DFT results

formula  symmetry  theory  remark  result
MgHgS2  R-3m  r2SCAN meta-GGA  -  lowest optical phonon at the zone centre (negative if imaginary) 82.19 cm⁻¹
ZnHg2Se3  P3m1  DFT (PBEsol)  without LO-TO splitting  top optical phonon 213 cm⁻¹
AlRbO2  I-42d  revTPSS  -  energy of formation -2.56 eV per atom
ZnCdMg2Se4  Cm  SevenNet-0 (machine-learned potential)  -  volume 26.8 Å³ per atom